r2SCAN+rVV10 predicts that Ag(NH<sub>3</sub>)CN (space group Pbcm) has an E_above_hull of 181 meV/atom, an E<sub>coh</sub> of 3.97 eV atom⁻¹ and a mass per unit volume of 3.37 g/cm³.

DFT-r2SCAN predicts that CoMnZrHf (space group P4mm) has an occupation n_3d per Co atom of 7.8 and a centre of gravity of the occupied Co 3d states with respect to the Fermi energy of -2.36 eV.

DFT-r2SCAN predicts that Au<sub>3</sub>PtSc<sub>4</sub> (space group Pmmm) has a 11 component of the elastic stiffness tensor in Voigt notation of 164 GPa, a 12 component of the elastic stiffness tensor in Voigt notation of 103 GPa, a 13 component of the elastic stiffness tensor in Voigt notation of 105 GPa, a 22 component of the elastic stiffness tensor in Voigt notation of 187 GPa, a 23 component of the elastic stiffness tensor in Voigt notation of 79.6 GPa and a 33 component of the elastic stiffness tensor in Voigt notation of 187 GPa.

DFT-r2SCAN predicts that CsIF<sub>2</sub> (space group P6<sub>3</sub>/mmc) has a calculated direct band gap of 3.00 eV and a calculated SOC-corrected band gap of 2.73 eV.

DFT-r2SCAN gives Y<sub>5</sub>As<sub>4</sub>S (space group Immm) an ε<sub>1</sub> at 633 nm of 9.4 and an ε<sub>2</sub> at 633 nm of 5.8.

DFT-r2SCAN predicts that MnMg<sub>3</sub>Se<sub>4</sub> (space group P2/c) has an electron effective mass m<sub>e</sub>* at 8° from a of 0.31 mₑ, an electron effective mass m<sub>e</sub>* along the b direction of 0.33 mₑ and a m<sub>e</sub>* at 8° from the ab-plane normal of 0.35 mₑ.

DFT-r2SCAN gives ordered Ba<sub>2.5</sub>Sr<sub>1.5</sub>Au (space group Ibam) a shortest Sr–Au bond length of 3.11 angstrom, a shortest Ba–Au bond length of 3.23 angstrom and a minimum Ba–Ba interatomic distance of 4.47 angstrom.

r2SCAN+rVV10 predicts that AsSe (space group P2<sub>1</sub>2<sub>1</sub>2<sub>1</sub>) has a minimum As–As interatomic distance of 2.44 angstrom and a shortest As–Se bond length of 2.45 angstrom.

DFT-r2SCAN gives IrRh<sub>5</sub> (space group P4/mmm) a calculated band-gap energy of 0.00 eV.

r2SCAN+rVV10 predicts that AlSr<sub>2</sub>SbTe<sub>5</sub> (space group Cmc2<sub>1</sub>) has a mean Bader charge on strontium atoms of 1.49 e, a mean Bader charge on aluminum atoms of 1.95 e, a mean Bader charge on antimony atoms of 0.69 e and a mean Bader charge on tellurium atoms of -1.13 e.

DFT-r2SCAN gives Co<sub>5</sub>Nb (space group F-43m) a net magnetization of 1.27 μB/atom.

DFT-r2SCAN gives Zn<sub>2</sub>Pd<sub>3</sub>Ba (space group P6/mmm) an occupation n_5p per Ba atom of 6.0, a centre of gravity of the occupied Ba 5p states with respect to the Fermi energy of -13.70 eV, an occupation n_4d per Pd atom of 9.6, a centre of gravity of the occupied Pd 4d states with respect to the Fermi energy of -2.94 eV, an occupation n_3d per Zn atom of 10 and a centre of gravity of the occupied Zn 3d states with respect to the Fermi energy of -7.37 eV.